Simulation summary

r2SCAN meta-GGA gives an O vacancy near the interface of amorphous SiO2 on amorphous InGaZnO4 (model 2) (0.5 Å into the amorphous InGaZnO4 from interface 2) (remark: one site in one model; one charge is only metastable; the defect moves or rebonds away from this site; a lower structure may be missing; the same calculation in HSE06 missed its lab check) a transition level above valence band of amorphous InGaZnO4 (+2/+1) of 3.50 eV.